First-principles data

At the PBEsol level, Ba2Cl6Sr [P-62m] shows a Debye temperature (elastic) of 236.1 K.